DFT results

Within DFT-HSE06, a pair made of substitutional magnesium on the hafnium site and substitutional tantalum on the hafnium site (Mg_{Hf}–Ta_{Hf}) in ferroelectric orthorhombic HfO2 (remark: the host may rearrange around Mg_Hf–Ta_Hf(+1); the host may rearrange around Mg_Hf(0)) is found to have an E_bind (Mg_{Hf}^{0} + Ta_{Hf}^{+} -> (Mg_{Hf}–Ta_{Hf})^{+}, positive if bound) of 0.67 eV.